DFT results

Au4In (P-6m2, No. 187) by DFT-PBEsol (remark: without LO-TO splitting) -> highest Γ-point phonon frequency 156 cm^-1